Task: estimate the r²SCAN+rVV10 and r²SCAN result for selenium (C2221).
Answer: largest longitudinal e 0.24 C/m², largest longitudinal d 24.3 pC/N, size of hydrostatic d 0.0 pC/N, largest longitudinal g 303 mV m/N, largest thickness coupling k2 3.3 % and largest shear thickness coupling k2 12.0 %